r2SCAN run on EuGe₂O₇Th (space group #5) finished: number of electrons in occupied 2p states per O atom = 4.9, normalized first moment of the occupied O 2p projected density of states about E_F = -6.26 eV